{"formula": "Zr3TaFe8", "sg": "R3m", "xc": "r2SCAN", "bulk modulus K [GPa]": 149}
{"formula": "hexagonal Hf2Mn12P7", "sg": "P-6", "xc": "r2SCAN", "bulk modulus K [GPa]": 103}
{"formula": "tetragonal LaRuSiN", "sg": "P4/nmm", "xc": "r2SCAN", "volume per atom [A^3/atom]": 19}
{"formula": "LiEr3In4", "sg": "P4/mmm", "xc": "r2SCAN+rVV10", "remark": "4f moments left out; the magnetic order is undecided", "net magnetic moment μ [μB per atom]": 0.0}
{"formula": "orthorhombic Lu3TaO7", "sg": "C2221", "xc": "r2SCAN", "r2SCAN-calculated ε_inf": 4.28}
{"formula": "Hg2Ge2As3P", "sg": "C2", "xc": "r2SCAN+rVV10", "modulus of rigidity (G) [GPa]": 33, "Young's modulus [GPa]": 84}
{"formula": "cubic Sc3VO6", "sg": "Ia-3", "xc": "r2SCAN+rVV10", "remark": "the magnetic order is undecided", "net magnetic moment μ [μB per atom]": 0.0}
{"formula": "pseudobrookite-type FeTi2O5", "xc": "r2SCAN", "net magnetic moment μ [μB per atom]": 0.0}
{"formula": "LuYO3", "sg": "Pnma", "xc": "r2SCAN+rVV10", "electron DOS mass [m0]": 0.51, "valence-band DOS effective mass [m0]": 1.43, "smallest splitting between the lowest and next conduction bands near the conduction band minimum [eV]": 0.52, "electron effective mass in the lightest direction [m0]": 0.46, "electron effective mass in the heaviest direction [m0]": 0.65, "abs(Ec↑ − Ec↓) [eV]": 0.00}
{"formula": "tetragonal ZrNbN", "sg": "P4/nmm", "case": "slab: large", "xc": "r2SCAN", "remark": "+0.12 eV on another face", "E_ads(H) from r2SCAN [eV]": -1.15}
{"formula": "monoclinic K16PbSi7Se8S16", "sg": "Cm", "xc": "r2SCAN+rVV10", "net magnetic moment μ [μB per atom]": 0.0}
{"formula": "Rb2O2", "sg": "Immm", "xc": "r2SCAN", "modulus of rigidity (G) [GPa]": 11, "Young's modulus [GPa]": 29}